triclinic V8Hf3CuO24 (P-1)
functional: hybrid DFT (HSE06)
average volume per atom: 13.2 Å³ per atom

rhombohedral V6LiO7 (R-3m)
functional: DFT (r2SCAN)
average volume per atom: 9.6 Å³ per atom

cubic Ta6Hf10C15 (Im-3m)
functional: DFT (r2SCAN)
average volume per atom: 12.3 Å³ per atom

rhombohedral SnKP (R3m)
functional: HSE06+D3
average volume per atom: 28.0 Å³ per atom